{"formula": "WGeSi", "sg": "Cm, monoclinic", "xc": "DFT (r2SCAN)", "density of states within about 0.2 eV of the Fermi energy [states/eV per atom]": 0.106}
{"formula": "Pt2Ni", "case": "thin (0001)-oriented layer, ~13 Å thick ({111} of the parent cubic lattice), outermost Pt replaced by Rh", "xc": "DFT (PBEsol)", "density of states within about 0.2 eV of the Fermi energy [states/eV per atom]": 1.413, "spin polarisation near the Fermi level [%]": -27.99, "maximum site-projected spin moment [μB]": 0.921}
{"formula": "Re2N", "sg": "P63/mmc", "case": "(10-10) surface, 7.4 Å film", "xc": "revPBE", "density of states within about 0.2 eV of the Fermi energy [states/eV per atom]": 0.625}
{"formula": "MoRu", "sg": "P-6m2", "case": "(11-20) surface, 5.5 Å film", "xc": "DFT (PBE)", "density of states within about 0.2 eV of the Fermi energy [states/eV per atom]": 1.141}
{"formula": "fcc platinum", "case": "(001) face, film 11.7 angstroms in thickness", "xc": "DFT-LDA", "density of states within about 0.2 eV of the Fermi energy [states/eV per atom]": 1.821}
{"formula": "PbSiGe2", "sg": "R3m", "case": "(11-20) surface, 8.3 Å film", "xc": "PBE+D3(BJ)", "remark": "doubtful", "density of states within about 0.2 eV of the Fermi energy [states/eV per atom]": 0.214}
{"formula": "IrCuAl2", "sg": "P4/mmm, tetragonal", "case": "(110) face, film 10.5 angstroms in thickness", "xc": "DFT (PBEsol)", "remark": "doubtful", "density of states within about 0.2 eV of the Fermi energy [states/eV per atom]": 0.375}
{"formula": "SnMoSSe3", "sg": "Cm, monoclinic", "case": "2D slab, 1L", "xc": "DFT-LDA", "remark": "doubtful", "density of states within about 0.2 eV of the Fermi energy [states/eV per atom]": 0.378}
{"formula": "HfTiGe2Si2", "sg": "C2", "xc": "optB86b-vdW", "density of states within about 0.2 eV of the Fermi energy [states/eV per atom]": 0.353}
{"formula": "LaFe2AsN", "sg": "Cmcm, orthorhombic", "case": "(100) face, film 3.8 angstroms in thickness", "xc": "BLYP", "remark": "doubtful", "density of states within about 0.2 eV of the Fermi energy [states/eV per atom]": 0.754}
{"formula": "MgAg2La", "case": "thin (110)-oriented layer, approximately 10 Å thick, indexed in the unit cell of the ordered structure", "xc": "DFT (PBEsol)", "density of states within about 0.2 eV of the Fermi energy [states/eV per atom]": 0.792}
{"formula": "elemental antimony", "case": "thin (0001)-oriented layer, thickness ≈ 7 Å", "xc": "DFT-LDA", "remark": "doubtful", "density of states within about 0.2 eV of the Fermi energy [states/eV per atom]": 0.090}
{"formula": "TaVN2", "sg": "Imm2, orthorhombic", "case": "(100) face, film 8.5 angstroms in thickness", "xc": "DFT-LDA", "density of states within about 0.2 eV of the Fermi energy [states/eV per atom]": 0.671}
{"formula": "TiNbGe4", "sg": "F222, orthorhombic", "case": "(110) face, film 8.6 angstroms in thickness", "xc": "DFT (r2SCAN)", "density of states within about 0.2 eV of the Fermi energy [states/eV per atom]": 0.613}
{"formula": "In6Al", "case": "thin (100)-oriented layer, ~12 Å thick, outermost In replaced by Mg", "xc": "DFT (PBEsol)", "remark": "doubtful", "density of states within about 0.2 eV of the Fermi energy [states/eV per atom]": 0.413}
{"formula": "ordered Hf0.5Zr0.5N", "sg": "P-6m2, hexagonal", "case": "(11-20) face, film 6.3 angstroms in thickness", "xc": "vdW-DF-cx", "density of states within about 0.2 eV of the Fermi energy [states/eV per atom]": 0.562}
{"formula": "CrB-type calcium monosilicide", "case": "(001) face, film 3.9 angstroms in thickness", "xc": "DFT (PBE)", "density of states within about 0.2 eV of the Fermi energy [states/eV per atom]": 1.254}
{"formula": "tetragonal BaFe2As2", "sg": "I4/mmm", "case": "(101) surface, 11.4 Å film", "xc": "DFT (PBEsol)", "remark": "doubtful", "density of states within about 0.2 eV of the Fermi energy [states/eV per atom]": 1.242}
{"formula": "BaTl2", "sg": "P6_3/mmc, hexagonal", "case": "(10-10) face, film 9.1 angstroms in thickness", "xc": "vdW-DF-C09", "density of states within about 0.2 eV of the Fermi energy [states/eV per atom]": 1.043}
{"formula": "Pd2Ni3", "case": "thin (100)-oriented layer, ~7 Å thick ({211} of the parent cubic lattice), outermost Pd replaced by Au", "xc": "PW91", "density of states within about 0.2 eV of the Fermi energy [states/eV per atom]": 1.655, "spin polarisation near the Fermi level [%]": -77.91, "maximum site-projected spin moment [μB]": 0.701}
{"formula": "palladium", "case": "thin (311)-oriented layer, ~10 Å thick, outermost Pd replaced by Co", "xc": "DFT-LDA", "density of states within about 0.2 eV of the Fermi energy [states/eV per atom]": 1.619, "spin polarisation near the Fermi level [%]": -57.18, "maximum site-projected spin moment [μB]": 2.071}
{"formula": "Li2Sn5", "sg": "P4/mbm, tetragonal", "case": "(100) face, film 10.2 angstroms in thickness", "xc": "PBE+D3(BJ)", "density of states within about 0.2 eV of the Fermi energy [states/eV per atom]": 0.471}
{"formula": "AlCu", "sg": "P-6m2, hexagonal", "xc": "DFT (PBEsol)", "density of states within about 0.2 eV of the Fermi energy [states/eV per atom]": 0.242, "mean carrier speed at the Fermi energy [10⁵ m/s]": 8.289}
{"formula": "4H hexagonal metallic silver", "xc": "r²SCAN+D3(BJ)", "density of states within about 0.2 eV of the Fermi energy [states/eV per atom]": 0.267, "mean carrier speed at the Fermi energy [10⁵ m/s]": 14.27}